Simulation summary

Task: estimate the hybrid DFT (HSE06) result for interstitial Ge in zincblende Si₀.₅Ge₀.₅ (an ordered alloy, in its lowest form at each charge) (remark: not checked against measurements).
Answer: elastic dipole P at charge +2, Fermi level at the valence band maximum, with Pij = P δij (positive for expansion of the host) 10.7 eV

Task: estimate the DFT (r2SCAN) result for an Ag-on-Al substitution in B2 ruthenium aluminide (remark: not checked against measurements).
Answer: elastic dipole P, with Pij = P δij (positive for expansion of the host) 6.0 eV